With r²SCAN+D3(BJ), we obtain for monoclinic AsSb₄P [Cm] an AsP₅–AsSb₅ mixing energy (Cm endmembers as reference) of 20.05 meV per atom.